DFT results

Crystal  Method  Remark  ΔE<sub>rxn</sub> (species adsorbed separately) [eV]
the reaction CH3CCCCH2* → CH3CCCCH* + H* on Mo(110)  optB88-vdW//rev-vdW-DF2  not checked against measurements  -0.63
elementary step CH<sub>3</sub>I* → CH<sub>3</sub>* + I* on the Si-terminated (210) surface of TiSi (cell with b < c < a)  rev-vdW-DF2  not checked against measurements  -0.93